r2SCAN predicts that Ba2 C6 O1 [P-3m1, no. 164] has a shear modulus of elasticity of 67 GPa and an E-modulus of 168 GPa.
r2SCAN+rVV10 predicts that Er1 S3 Tl1 Zn1 [R-3m, no. 166] has a shear modulus of elasticity of 30 GPa and an E-modulus of 77 GPa.
r2SCAN+U+rVV10 gives Mo1 O6 W1 [P2_1/m, no. 11] a shear modulus of elasticity of 56 GPa and an E-modulus of 132 GPa.
r2SCAN gives Sc4Zr5C6N2HF [R3m, no. 160] a shear modulus of elasticity of 132 GPa and an E-modulus of 319 GPa.
LDA predicts that Zr5Mo2Ge2C6 [P63/mmc] has a shear modulus of elasticity of 122 GPa and an E-modulus of 310 GPa.
r2SCAN+U predicts that Ca9 Fe1 Ni8 O18 [C2/m, no. 12] has a shear modulus of elasticity of 78 GPa and an E-modulus of 199 GPa.
r2SCAN predicts that Au2 Nb3 Pd1 Pt6 [Cm, no. 8] has a shear modulus of elasticity of 79 GPa and an E-modulus of 212 GPa.
r2SCAN predicts that Pd1 Pt3 Sn4 [P-3m1, no. 164] has a shear modulus of elasticity of 45 GPa and an E-modulus of 123 GPa.
r2SCAN gives Ga4 Li2 Mg5 Te12 [I-4, no. 82] a shear modulus of elasticity of 15 GPa and an E-modulus of 39 GPa.
r2SCAN+rVV10 predicts that IrPdSn2 [P-3m1] has a shear modulus of elasticity of 46 GPa and an E-modulus of 126 GPa.
r2SCAN+rVV10 predicts that ThSe [Fm-3m] has a shear modulus of elasticity of 31 GPa and an E-modulus of 85 GPa.
r2SCAN+U gives Ba4Mn4SiO3(PO4)(P2O7)3 [P1] a shear modulus of elasticity of 29 GPa and an E-modulus of 74 GPa.